DFT results

We ran r2SCAN on ZrO2 + 6.25 at.% Nd (cation basis), orthorhombic Pbca, antipolar, with 1.56% of O sites empty to balance the dopant charge (stress-free, one quasi-random Zr30Nd2O63 cell) (remark: not checked against measurements) and found that its relative energy with respect to the ferroelectric Pca2_1 phase is -3.5 meV per formula unit. We ran r2SCAN-D4//ωB97X-D3(BJ) on the gas-phase dissociation FeCp(OH) → FeCp + OH (remark: not checked against measurements; a ground state's spin is unsure) and found that its dissociation energy at 0 K is 4.45 eV. We ran optB88-vdW//rev-vdW-DF2 on *CH2CHCHCH2 → *CH2CHCHCH + *H over Rh(111) (remark: the same calculation in rev-vdW-DF2 missed its lab check) and found that its energy barrier for the surface reaction from the adsorbed initial state is 0.60 eV and its transition-state energy referenced to the vapour-phase reactant is -1.63 eV. When the aqueous [Ni(NO3)(OH)(H2O)4] complex (octahedral, triplet, ligand bound by 1 O; ligand, in any protonation state: nitrate) is calculated with B3LYP-D4/C-PCM with 12 explicit outer waters, the avg. d(Ni–O_ligand) is 2.181 Å, the average Ni–OH bond length is 2.035 Å, the average Ni–OH₂ bond length is 2.105 Å, the number of H-bonds donated to outer-shell waters is 7 and the number of H-bonds accepted by the solute from the outer waters is 7.